First-principles data

r2SCAN molecular dynamics gives the recoil ejection of As from the surface of clean InAs(110) surface (PKA: outermost As with 3 As–In bonds to the surface, E_PKA = 6.863 eV, direction: outward normal, cell: 1.57 nm², temperature: 0 K, one trajectory) a normal kinetic energy of the As atom at 142.08 fs of 0.86 eV and a normal kinetic energy of the As atom at 178.83 fs of 0.69 eV.